First-principles data

We ran ωB97M-V//ωB97X-D3(BJ) on gas-phase elimination of the SH⁻ anion from Bi(SH)3⁻ to leave Bi(SH)2 (remark: not checked against measurements) and found that its dissociation energy at 0 K is 1.52 eV. We ran ωB97X-D3(BJ) on gaseous Mo(dmae) (name: (2-dimethylaminoethoxo)molybdenum) and found that its Mo–O interatomic distance is 1.942 Å, its Mo–N interatomic distance is 2.493 Å and its N–Mo–O interatomic angle is 77 deg. We ran ωB97M(2)//PBE0-D3(BJ) on the gas-phase reaction NbF4(NiPr2) → NbF4 + NiPr2 (remark: not checked against measurements) and found that its bond-breaking enthalpy at 298 K is 312.3 kJ mol⁻¹. We ran PBEsol on a vacancy–phosphorus defect pair (Va_Si–P_Si) in orthorhombic nickel monosilicide (space group Pnma) (lowest-energy structure on the migration pathway) (remark: a rival form or path lies close; not checked against measurements) and found that its defect relaxation volume is -5.1 Å3. When an O vacancy holding one H in amorphous InGaZnO4 of low density (5.24 g/cm³) (24 sampled sites that can trap electrons, Fermi level at the conduction band minimum) is calculated with r2SCAN (remark: a learned potential made the glass; not checked against measurements), the percentage of sites with q = +1 as the lowest-energy charge state is 100 %. We ran rev-vdW-DF2 on an ordered monolayer of the thiol C4H10S (R-SH → RS* + ½ H2, R = butyl) on bare TiN(100) surface (molecules packed at 3.2 per nm², 2 to a cell) (remark: this kind of calculation missed its lab check) and found that its SAM thickness (uncoated surface's top atom to molecules' top atom, H atoms excluded) is 5.0 Å. We ran HSE06 on r2SCAN geometries on an O atom (bonded to 2 In and 2 Zn; 3.94 Å from the defect) at an O vacancy (charge 0; the missing O was bonded to 1 In and 2 Zn; nearest metals Zn at 1.6 Å, Zn at 1.7 Å, In at 1.9 Å, Zn at 3.0 Å and Zn at 3.0 Å) in In-Ga-Zn oxide (amorphous, 1:3:6 metal atomic ratio) (remark: such values missed their lab check; a learned potential made the glass) and found that its electric quadrupole coupling constant C_Q of the O-17 nucleus is 2.40 MHz. When the gas-phase reaction InMe2(hmds) → InMe2 + hmds (hmds: bis(trimethylsilyl)amido) is calculated with a collision-limit estimate on CCSD(T)//PBE0-D3(BJ) (remark: not checked against measurements), the log10 k∞ (s⁻¹), upper bound, 200 °C is -18.8, the log10 k∞ (s⁻¹), upper bound, 300 °C is -11.9 and the log10 k∞ (s⁻¹), upper bound, 400 °C is -7.0. We ran HSE06 on a cadmium substitutional on gallium in beta-gallium oxide (Wyckoff letter i, multiplicity 4, bonded to 6 O, mean bond length 2.00 Å) (remark: this charge state isn't settled) and found that its dNN(Cd–O) at q = +1 is 2.06 Å, its Cd dopant offset from the lattice site at q = +1 is 0.02 Å, its dNN(Cd–O) at q = 0 is 2.12 Å, its Cd dopant offset from the lattice site at q = 0 is 0.03 Å, its dNN(Cd–O) at q = -1 is 2.12 Å and its Cd dopant offset from the lattice site at q = -1 is 0.11 Å. When a neutral O atom interacting with a neutral Os atom in vacuum (energetically most favorable electronic state identified) is calculated with scalar-relativistic r2SCAN, the highest occupied molecular orbital energy at a separation of 0.2 Å is -5.31 eV, the highest occupied molecular orbital energy at a separation of 0.25 Å is -5.32 eV, the highest occupied molecular orbital energy at a separation of 0.3 Å is -4.90 eV, the highest occupied molecular orbital energy at a separation of 0.35 Å is -4.44 eV, the highest occupied molecular orbital energy at a separation of 0.4 Å is -4.24 eV and the highest occupied molecular orbital energy at a separation of 0.45 Å is -4.08 eV. We ran r2SCAN on interstitial hydrogen close to the interface between Al2O3 and Al0.25Ga0.75N(0001) (in a-Al2O3, 1.2 Å from interface 1 with the Ga face (0001) of Al0.25Ga0.75N, relaxed with 1 O bond(s) at charge +1 and 1 Al bond(s) at charge -1) (remark: one site in one model; shallow levels aren't counted; its depth differs with its charge) and found that its thermodynamically stable charge state for EF at the Al0.25Ga0.75N valence band maximum is 1 e and its stable charge state at the CBM of Al0.25Ga0.75N is -1 e. We ran r2SCAN+rVV10 on a Pca2_1 ZrO2 (011) slab in vacuum (8 cation layers) (polar axis c, with 1 × (O²⁻ added on the positive face and O²⁻ taken off on the negative face) per 38 Å² cell) (remark: not checked against measurements; it may have no barrier to the lower form; only metastable; the k-mesh can miss a band edge) and found that its electron affinity E_vac − EC (bulk EC, surface with positive bound polarization charge) is 2.84 eV and its electron affinity from the bulk CBM at the negative polar surface is 1.40 eV. We ran r2SCAN+rVV10 on rock salt GaN with Ti on 12.5% of the cation sites and compensating vacancies on 4.17% of the cation sites (stress-free, one quasi-random Ga40Ti6N48 cell) (remark: this method missed its lab check) and found that its total energy relative to the wurtzite structure is 626.8 meV per formula unit. When Tl on In's site at the intrinsic stacking fault on (111) in InSb (space group F-43m) (charge 0) is calculated with r2SCAN (VASP), the relaxation volume at a bulk-like site far from the fault plane is 3.3 Å3. When Al(CH3)3F/Rh(111) is calculated with rev-vdW-DF2 (remark: a bond is so stretched that an adsorbate may be little more than its pieces; a pose with a barely broken bond is lower; some starts fell apart, so it may be short-lived), the net Bader charge of the adsorbate is -0.25 e, the work function change upon adsorption at one adsorbate per 1.01 nm² is -0.58 eV and the highest harmonic vibrational frequency of the adsorbate is 3015 cm^-1. We ran HSE06 on r2SCAN geometries on slip by 1/2[1-10] on (111) in zinc selenide (space group F-43m) (shuffle set, 2% biaxial compressive strain in the slip plane) (remark: not checked against measurements) and found that its unstable stacking energy, atoms relaxed laterally as well as along the fault normal is 709 mJ/m². When Sn(NMe2)4 adsorbed on Ru(0001), with a full layer of H in fcc hollows (coverage 0.99 per nm², reacted: split into SnC6H18N3 (on Ru) and C2H7N (with H from the surface, unbound), 1 Sn-N bond opened) is calculated with r2SCAN+rVV10 (remark: not checked against measurements; other products may be lower), the reactive adsorption energy relative to the gas-phase molecule (negative = exothermic) is -2.25 eV. We ran scalar-relativistic r2SCAN on a neutral Sc atom interacting with a neutral Ba atom in vacuum (lowest electronic state found, interaction energy divided by the bare nuclear Coulomb repulsion) (remark: not checked against measurements) and found that its φ(r = 0.25 Å) is 0.173, its φ(r = 0.3 Å) is 0.133, its φ(r = 0.35 Å) is 0.105, its φ(r = 0.4 Å) is 0.0846, its φ(r = 0.45 Å) is 0.0694 and its φ(r = 0.5 Å) is 0.0569. When gaseous VCl3(OiPr) is calculated with PBE0-D3(BJ), the smallest V-Cl interatomic distance, central atom to ligand is 2.140 Å, the maximum centre–ligand V–Cl bond distance is 2.158 Å, the V-O bond distance, center to ligand is 1.705 Å, the q_IAO of the central V is 1.26 e and the atoms-in-molecules (AIM) charge of the central V atom is 1.96 e. When the gas-phase dissociation CrO2H(OiPr)⁺ (rearranged) → CrO2H⁺ (rearranged) + OiPr is calculated with ωB97M-V//ωB97X-D3(BJ) (remark: not checked against measurements; the double hybrid and the other functionals disagree), the dissociation energy at 0 K is 3.29 eV. We ran harmonic transition-state theory on rev-vdW-DF2 on *CH3CNHCH3 → *CH3CNHCH2 + *H over Ir(111) (remark: this method missed its lab check on barriers) and found that its 200 °C forward rate constant, log10(k/s⁻¹) is 5.0, its 300 °C forward rate constant, log10(k/s⁻¹) is 6.5, its 400 °C forward rate constant, log10(k/s⁻¹) is 7.6 and its log10 of the reverse rate constant in s⁻¹ at 300 °C, per site at unit coverages is 3.9. We ran LAK + Boltzmann transport with a constant relaxation time on CaF2-type platinum dialuminide (structure optimized with r2SCAN) (remark: the same calculation in r2SCAN missed its lab check on Hall coefficients for a constant mean free path) and found that its ordinary RH (295 K, B → 0) is 1.03 ×10⁻¹⁰ m³/C. We ran CCSD(T)//PBE0-D3(BJ) on the gas-phase reaction SnEt4 → SnHEt3 + C2H4 (remark: not checked against measurements) and found that its one-step activation enthalpy at 298 K is 319.1 kJ mol⁻¹. We ran r2SCAN + T-matrix on an arsenic substitutional on nitrogen in wurtzite aluminum nitride (space group P63mc) (zero net charge) (remark: not checked against measurements) and found that its ν_res for phonon scattering is 4.0 THz. We ran r2SCAN on Sn_Ga with added H near the a-Al2O3/a-InGaZnO4 interface (6.9 Å into the a-InGaZnO4 from interface 1) (remark: one site in one model; this method missed its lab check) and found that its length of the O-H bond, charge +2 is 0.992 Å, its oxygen–hydrogen harmonic stretching wavenumber, charge state +2 is 3189 cm^-1, its anharmonic O–H stretching frequency, charge state +2 is 2846 cm^-1, its harmonic O-D stretching-mode wavenumber in the +2 charge state is 2322 cm^-1 and its anharmonic O–D stretching-mode wavenumber (q = +2) is 2143 cm^-1. We ran HSE06 on m-ZrO2 (space group P21/c) with substitutional Nb at 3.12% of cation sites and N at 1.56% of anion sites (unstressed, disorder represented by a single Zr31NbO63N quasirandom cell) and found that its εr^S (static, mean) is 19.8, its ε_min^S (static, smallest principal value) is 16.3, its middle principal static relative permittivity at fixed strain is 20.8 and its largest principal static εr at constant strain is 22.2. When F⁻ formation from gas-phase ClF⁻ by Cl atom loss is calculated with ωB97M-V//ωB97X-D3(BJ) (remark: not checked against measurements), the dissociation energy at 0 K is 1.67 eV. When Hg3Tl (space group Pm-3m) (r2SCAN structure) is calculated with r2SCAN with spin–orbit coupling, the ballistic-limit conductance per cross-sectional area, current crossing the (001) plane is 0.521 ×10¹⁵ S/m², the ballistic-limit conductance per cross-sectional area, current crossing the (110) plane is 0.523 ×10¹⁵ S/m² and the ballistic-limit conductance per cross-sectional area, current crossing the (111) plane is 0.533 ×10¹⁵ S/m². We ran r2SCAN+rVV10 on the reaction EtOH → OEt* + H* (by O-H scission; EtOH = ethanol) on bare C54-TiSi2(001) (1.57 nm² cell) (remark: this method missed its lab check on barriers; the slab has a lower form) and found that its Ea from the adsorbed state is 0.54 eV and its transition-state energy relative to the separated reactants is -0.70 eV. When the Si adatom on Si-terminated C49 HfSi2(021) (ideal cut) is calculated with r2SCAN + transition-state theory with r2SCAN vibrations (remark: this method missed its lab check on pure metals' adatoms; a lower path may exist; another, rearranged cut of this plane is lower; this ideal face wouldn't be stable in equilibrium), the log10 of the defect diffusion coefficient in cm²/s at 300 °C perpendicular to [100] is -13.1. We ran optB88-vdW//rev-vdW-DF2 on HCN* → CN* + H* on the Si-terminated Mo3Si(110) surface (remark: the same calculation in rev-vdW-DF2 missed its lab check) and found that its activation barrier relative to the adsorbed reactant is 0.95 eV and its transition-state energy relative to the gas-phase reactant is -0.49 eV. When a copper substitutional on silicon in 4H-silicon carbide (4H polytype, charge -2, spin 1/2, on the hexagonal site of Si, about Cs symmetry, nucleus: Si with 4 C at 1.81 to 1.91 Å, 3.08 Å from the atom with the most spin, mean of 2 alike) is calculated with HSE06 (remark: the isotropic part lacks core polarization), the A_iso(²⁹Si) is -7.15 MHz and the anisotropic HF interaction constant b for ²⁹Si (defined by A∥ = a + 2b) is -0.88 MHz.